Calculated properties

r2SCAN predicts that BiSb3 in R3m has a total magnetic moment per atom of 0.00 Bohr magnetons per atom.